Calculated properties

compound, symmetry, case, method, result
ZnRhTe, F-43m, -1.2% biaxial strain in the (110) plane, vdW-DF2, N(E) within ~0.2 eV of EF 0.610 states/eV per atom; ⟨vF⟩ 5.077 10⁵ m/s; elastic strain energy 1.232 meV/atom; mean in-plane stress σ∥ (positive = tensile) -0.699 GPa
tetragonal PdAgGa2 intermetallic, "P4/mmm, tetragonal", -, r2SCAN+SOC, N(E) within ~0.2 eV of EF 0.272 states/eV per atom
trigonal CoNi3Cu2 intermetallic, "P3m1, trigonal", -1.2% uniaxial strain parallel to [11-20], mBEEF, N(E) within ~0.2 eV of EF 0.812 states/eV per atom; spin polarisation in the vicinity of the Fermi level -63.86 %; highest spin moment of any atom 1.890 μ_B
tetragonal manganese platinum antimonide (MnPt2Sb), "I4/mmm, tetragonal", -, OFR2, N(E) within ~0.2 eV of EF 0.556 states/eV per atom; ⟨vF⟩ 4.386 10⁵ m/s; spin polarisation in the vicinity of the Fermi level -10.39 %; highest spin moment of any atom 3.839 μ_B
monoclinic lanthanum carbide (LaC2), "C2/c, monoclinic", -, hybrid DFT (HSE06), N(E) within ~0.2 eV of EF 0.245 states/eV per atom
orthorhombic Nb8Fe intermetallic, "Fmmm, orthorhombic", 2 GPa, vdW-DF2, N(E) within ~0.2 eV of EF 0.981 states/eV per atom
hexagonal palladium nickel silicide (PdNi3Si2), "P-6m2, hexagonal", in the CoNi3Si2 lattice, optB88-vdW, N(E) within ~0.2 eV of EF 0.509 states/eV per atom
tetragonal tantalum molybdenum nitride (TaMoN), "P4/nmm, tetragonal", +1% uniaxial strain parallel to [001], DFT (r2SCAN), N(E) within ~0.2 eV of EF 0.252 states/eV per atom; elastic strain energy 1.486 meV/atom; uniaxial stress (tension positive) 4.207 GPa
Ba2CoO2Cl2, I4/mmm, -, r2SCAN+rVV10, N(E) within ~0.2 eV of EF 0.079 states/eV per atom; spin polarisation in the vicinity of the Fermi level -27.37 %; highest spin moment of any atom 2.560 μ_B
hexagonal dysprosium zinc silicide (DyZnSi), "P-6m2, hexagonal", -, WC, N(E) within ~0.2 eV of EF 5.752 states/eV per atom; ⟨vF⟩ 0.460 10⁵ m/s; spin polarisation in the vicinity of the Fermi level -92.75 %; highest spin moment of any atom 4.772 μ_B
rhombohedral V3Mo2 intermetallic, "R-3m, rhombohedral", "uniaxially strained by +3% along [11-20], zero transverse strain", DFT-PBEsol, N(E) within ~0.2 eV of EF 0.956 states/eV per atom; elastic strain energy 11.44 meV/atom; uniaxial stress (tension positive) 8.350 GPa
hexagonal Cu2Bi intermetallic, "P63/mmc, hexagonal", -, DFT-PBEsol, N(E) within ~0.2 eV of EF 0.375 states/eV per atom